First-principles data

ordered In0.8Ga0.2As in I-4, (100)-oriented surface, d_slab = 14.2 Å | DFT-r2SCAN | average nearest-neighbor distance 2.591 angstrom | separation of the film's two opposite outermost atomic planes 12.95 angstrom | shortest interatomic distance 2.474 angstrom